C<sub>2</sub>H<sub>10</sub>K<sub>4</sub>N<sub>2</sub>OPbSe<sub>4</sub> (space group P-1) by r2SCAN+rVV10 → hole mass (at 6° from [1−1−1]) 2.2 m_e, hole mass (at 5° from [1−11]) 7.2 m_e, hole mass (at 13° from [110]) 21 m_e
Li<sub>3</sub>LuB<sub>2</sub>O<sub>6</sub> (space group P2<sub>1</sub>/c) by r²SCAN → hole mass (at 5° from a) 1.6 m_e, hole mass (at 5° from the normal to the ab plane) 3.3 m_e, hole mass (along b) 6.1 m_e
Ag<sub>2</sub>BaSe<sub>2</sub> (space group C2/c) by r2SCAN+rVV10 → hole mass (at 5° from [101]) 0.46 m_e, hole mass (along b) 2.5 m_e, hole mass (at 20° from [10−1]) 2.6 m_e
NpZnRbS<sub>3</sub> (space group Cmcm) by r2SCAN+rVV10 → hole mass (along c) 1.5 m_e, hole mass (along a) 8.0 m_e
AgCuIn2Te4 (space group I-42m) by r2SCAN+rVV10 → hole mass (in the ab plane) 0.48 m_e, hole mass (along c) 0.48 m_e
CaAgTaS4 (space group Cmcm) by r2SCAN+rVV10 → hole mass (along a) 1.2 m_e, hole mass (along b) 1.3 m_e, hole mass (along c) 1.8 m_e
NbScO<sub>4</sub> (space group Cmmm) by r²SCAN → hole mass (along b) 1.8 m_e, hole mass (along c) 2.0 m_e, hole mass (along a) 2.4 m_e
K4CuP2S8 (space group P-1) by r2SCAN+rVV10 → hole mass (at 17° from [11−1]) 19 m_e, hole mass (at 21° from a) 32 m_e
BaGeB<sub>2</sub>O<sub>6</sub> (space group R-3) by r²SCAN → hole mass (in the ab plane) 3.2 m_e, hole mass (along c) 5.6 m_e
PrHIBr (space group P-3m1) by r2SCAN+rVV10 → hole mass (in the ab plane) 1.3 m_e, hole mass (along c) 2.6 m_e
delafossite ScCuO<sub>2</sub> (space group R-3m) by r²SCAN → hole mass (in the ab plane) 1.7 m_e, hole mass (along c) 5.9 m_e
CdTlRbSe<sub>2</sub> (space group C2/m) by r2SCAN+rVV10 → hole mass (at 11° from c) 0.62 m_e, hole mass (at 11° from the normal to the bc plane) 1.6 m_e, hole mass (along b) 3.7 m_e